Computed values

When Co₄AgRu₅ (P4/mmm) (+1% uniaxial strain along [100]) is calculated with PBEsol, the c is 18.38 Å, the density ρ is 11.30 g/cm3, the avg. NN distance r_NN is 2.524 Å, the shortest Ag–neighbor distance in the first coordination shell is 2.590 Å, the longest Ag–X distance (X = first-shell neighbor) is 2.868 Å and the average transverse strain is -0.305 %. We ran mBJ on 2H-copper(I) gallium oxide (+2% uniaxial strain along [0001], other dimensions held) (remark: doubtful) and found that its hole effective mass (harmonic mean over directions) is 8.297 mₑ. We ran PBEsol on In3PSb2 (Cm) and found that its V/N is 25.2 Å³ per atom. When WC-type NbN (P-6m2) (+1.5% shear strain between [1-100] and [0001]) is calculated with HSE06, the theoretical electronic band gap is 0.00 eV. When unstrained NbN (δ, cubic, Fm-3m) is measured, the band gap is 0 eV (a metal, no gap). We ran HISS on Y₂MnZn₄Ga₃ (P4̄m2) and found that its V/N is 18.5 Å³ per atom. We ran rVV10 on C₁₈H₄F₄N₄S₄ (P1̄) (remark: doubtful) and found that its electron band mass is 2.24 mₑ. We ran r2SCAN on MgLaNO (Pca2₁) and found that its hole effective mass (harmonic mean over directions) is 0.879 mₑ, its VRH shear modulus G is 42.41 GPa, its Young's modulus (Voigt–Reuss–Hill average) is 111.7 GPa, its Voigt-Reuss-Hill Poisson ratio ν_VRH is 0.317 and its polycrystalline longitudinal sound velocity is 5.561 km/s. When PtAgB₂F₈ (P3̄m1) is calculated with r2SCAN, the DOS within ~0.4 eV of E_F is 0.492 states/eV per atom. When Sn₄C₂TeSe (P6̄m2) (at 6 GPa) is calculated with PBEsol (remark: doubtful), the DOS within ~0.2 eV of E_F is 0.382 states/eV per atom. When CsAgC₂ (P4₂/mmc) is calculated with HSE06, the theoretical min. direct gap is 3.584 eV and the median photon energy of the optical transitions is 8.667 eV. When C18H12N4 (P-1) (+3% biaxial strain in the (001) plane, other dimensions held) is calculated with vdW-DF2 (remark: doubtful), the hole effective mass (harmonic mean over directions) is 1.231 mₑ. When Sn₂ZnO₃ (P2₁/m) is calculated with vdW-DF-C09, the theoretical min. direct gap is 0.843 eV.